1. Ag2InAlSe4 in I-4: r2SCAN with the gap of HSE06, with independent particles maximum refractive index over all polarization directions at a wavelength of 1550 nm 2.60
2. CuGaSiSe4 in I-4: r2SCAN with the gap of HSE06, with independent particles maximum refractive index over all polarization directions at a wavelength of 1550 nm 2.70
3. hemimorphite (Zn4Si2O7(OH)2·H2O): r2SCAN with the gap of HSE06, with independent particles maximum refractive index over all polarization directions at a wavelength of 1550 nm 1.60
4. InGeSe3 in R-3: r2SCAN with the gap of HSE06, with independent particles maximum refractive index over all polarization directions at a wavelength of 1550 nm 2.88